r2SCAN+rVV10 shifted to the HSE06 gap predicts that triclinic KSiSe3 (P-1) has a refractive index at long wavelengths of 2.44, an electronic permittivity of 5.94, a refractive index at 589 nm of 2.75, a birefringence at long wavelengths of 0.597, a birefringence at 589 nm of 1.065 and an onset of direct absorption at 1 per μm of 2.50 eV.
r²SCAN gives Mg2Rh3Ga5 (C2/c) an electrons per atom (filled shells, Rh 4d) of 8.5, a band centre from the Fermi level (filled shells, Rh 4d) of -2.82 eV, an electrons per atom (filled shells, Ga 4s) of 1.1, a band centre from the Fermi level (filled shells, Ga 4s) of -6.98 eV, an electrons per atom (filled shells, Ga 4p) of 2.3 and a band centre from the Fermi level (filled shells, Ga 4p) of -3.88 eV.